Calculated properties

Task: estimate the r²SCAN+rVV10 result for a surface Zr atom (bonded to 6 O, and to O of the adsorbate; 1.6 Å below the adsorbate-free surface's top heavy atom) beside adsorbed atomic O on surface-hydroxylated m-ZrO$_{2}$(-111) (4.5 OH_br/nm²) (0.75 nm⁻² coverage) (remark: a bond of the surface opens).
Answer: shortest bond length Zr-O 2.00 Å, longest bond length Zr-O 2.43 Å and bond length Zr-O (to the adsorbate) 2.26 Å